With r2SCAN+rVV10 with HSE06 band edges, we obtain for the H_i defect in SnO (tin(II) oxide) (#31) (in the growth regime where the defect forms most readily) a defect formation energy E^f for a mid-gap Fermi level of 1.17 eV.

Calculations on the BiAs3S6(001) surface (#11) (terminated by S over As and S, from the bulk band edges) with hybrid DFT (HSE06) yield a VBM depth below vacuum of 5.59 eV.

With r2SCAN with HSE06 band edges, we obtain for the V_O defect in BaTe4O9 (#15) (8f (0.01, 0.5, 0.06)) (remark: further charges may be stable) a zero-phonon line for electron capture in charge state +2 of 2.22 eV, a reorganization energy for electron capture by the q = +2 defect of 1.40 eV, an average phonon energy for electron capture in charge state +2 of 32 meV, a classical activation energy for non-radiative electron capture by a centre of charge +2 of 0.12 eV, an Eem (radiative e⁻ capture, initial charge +2) of 0.82 eV and an emission linewidth at 300 K for electron capture by the +2 charge state of 0.67 eV.

With r2SCAN with HSE06 band edges, we obtain for F on O's site in RbNdMo2O8 (Pbcn) (site 8d at 0.23 0.41 0.68, in the growth that favours it most) a charge-state +1 formation energy (EF at the VB maximum) of -2.46 eV, a charge-state 0 formation energy (EF at the VB maximum) of 1.42 eV and a charge-state -1 formation energy (EF at the VB maximum) of 6.45 eV.